Simulation summary

crystal & system & method & remark & areal density of contacts from the film's O to the electrode's Ag [per nm²] & shortest length of contacts from the film's O to the electrode's Ag [Å] & mean length of contacts from the film's O to the electrode's Ag [Å] & areal density of contacts from the film's Ti to the electrode's Ag [per nm²] & shortest length of contacts from the film's Ti to the electrode's Ag [Å] & mean length of contacts from the film's Ti to the electrode's Ag [Å] \\
\hline
a shorted capacitor of tetragonal (P4mm) BaTiO3 (001) on SrO-ended SrRuO3(001) and under Ag(001) & 17 cation planes thick, ending in TiO2, cubic perovskite SrRuO3 and fcc Ag strained to fit the film, abrupt single-domain model, polarized away from the top interface, at the interface that the polarization points away from & r2SCAN+rVV10 & not checked against measurements & 12.7 & 2.34 & 2.34 & 25.4 & 3.20 & 3.20 \\